nickel monoaluminide (NiAl) (Pm-3m), randomly distributed C interstitials, 2.8 per 100 lattice sites, begun on the site that a DFT search chose
functional: r2SCAN on PBEsol geometries
remark: the interstitials may not be on their most stable site; many interstitials left their starting site
approximate Ni share of the projected DOS at the Fermi level: 90 %
approximate Al share of the projected DOS at the Fermi level: 9 %
approximate C share of the projected DOS at the Fermi level: 2 %

Al3Ti (I4/mmm), randomly placed Ti vacancies, D022 structure, 12.0 per 100 lattice sites, or 48% of the Ti sites
functional: r2SCAN on PBEsol geometries
remark: many defects may have changed form on relaxing; a cell changed shape, which a film might not allow
approximate Ti share of the projected DOS at the Fermi level: 69 %
approximate Al share of the projected DOS at the Fermi level: 31 %

TaSi2 (P6222), randomly placed Ta vacancies, 3.2 per 100 lattice sites, or 10% of the Ta sites
functional: r2SCAN on PBEsol geometries
approximate Ta share of the projected DOS at the Fermi level: 79 %
approximate Si share of the projected DOS at the Fermi level: 21 %

AlCu (C2/m), aluminum atoms randomly occupying copper lattice sites, 12.0 per 100 lattice sites, or 24% of the Cu sites
functional: r2SCAN on PBEsol geometries
approximate Al share of the projected DOS at the Fermi level: 39 %
approximate Cu share of the projected DOS at the Fermi level: 61 %

ditungsten nitride (W2N) (I4_1/amd), hydrogen atoms randomly occupying nitrogen lattice sites, 6.2 per 100 lattice sites, or 19% of the N sites
functional: r2SCAN on PBEsol geometries
approximate W share of the projected DOS at the Fermi level: 95 %
approximate N share of the projected DOS at the Fermi level: 5 %
approximate H share of the projected DOS at the Fermi level: 0.0 %

dinickel silicide (Ni2Si) (Pnma), disorder due to antisite defects, long-range order parameter 0.74, where 1 is ordered and 0 random
functional: r2SCAN on PBEsol geometries
remark: a cell changed shape, which a film might not allow
approximate Si share of the projected DOS at the Fermi level: 6 %
approximate Ni share of the projected DOS at the Fermi level: 94 %

structurally amorphous Rh80B20, melt-quenched
functional: r2SCAN on PBEsol geometries
remark: a learned potential made the glass
approximate Rh contribution to the projected density of states at the Fermi level: 100 %
approximate B contribution to the projected density of states at the Fermi level: 0.0 %

scandium trialuminide (Al3Sc) (Pm-3m), random distribution of scandium vacancies, 2.9 per 100 lattice sites, or 12% of the Sc sites
functional: r2SCAN on PBEsol geometries
approximate Sc share of the projected DOS at the Fermi level: 68 %
approximate Al share of the projected DOS at the Fermi level: 32 %

HfN (Fm-3m), randomly placed N vacancies, 2.9 per 100 lattice sites, or 6% of the N sites
functional: r2SCAN on PBEsol geometries
approximate Hf share of the projected DOS at the Fermi level: 84 %
approximate N share of the projected DOS at the Fermi level: 16 %

structurally amorphous Mo30Si45N25, melt-quenched
functional: r2SCAN on PBEsol geometries
remark: a learned potential made the glass
approximate Mo contribution to the projected density of states at the Fermi level: 86 %
approximate Si contribution to the projected density of states at the Fermi level: 9 %
approximate N contribution to the projected density of states at the Fermi level: 5 %

trimolybdenum silicide (Mo3Si) (Pm-3n), disorder due to antisite defects, long-range order parameter 0.75, where 1 is ordered and 0 random
functional: r2SCAN on PBEsol geometries
approximate Si share of the projected DOS at the Fermi level: 2 %
approximate Mo share of the projected DOS at the Fermi level: 98 %

tungsten carbide (WC) (P-6m2), random distribution of tungsten vacancies, 5.9 per 100 lattice sites, or 12% of the W sites
functional: r2SCAN on PBEsol geometries
remark: some light atoms bonded to each other
approximate W share of the projected DOS at the Fermi level: 80 %
approximate C share of the projected DOS at the Fermi level: 20 %